DFT results

r2SCAN+rVV10 gives Pm-3m KTaO3(110) on P42/mnm SnO2(100) a work of separation W_sep of 1.55 J/m^2, a shortest interfacial contact distance of 1.98 Å and a dipole potential step across the interface of -1.21 eV.
r2SCAN+rVV10 predicts that a copper dialuminide (110)/rhodium trifluoride (0001) junction (remark: this method failed a lab check: work of separation) has a work of separation W_sep of 6.99 J/m^2.
a dielectric-dependent hybrid+SOC predicts that barium stannate/Ba0.5Pb0.5SnO3, coherently strained to (001)-oriented YInO3 has a valence band offset ΔE_v (positive if lower in Ba0.5Pb0.5SnO3) of -0.708 eV, a calculated E_g(BaSnO3) of 3.65 eV and a calculated E_g(Ba0.5Pb0.5SnO3) of 3.14 eV.
r2SCAN+rVV10 with HSE06 band edges gives silicon(110) with a cesium lead fluoride (110) overlayer a valence band offset ΔE_v (positive if lower in Si) of -1.01 eV and a conduction band offset ΔE_c (positive if lower in Si) of 0.632 eV.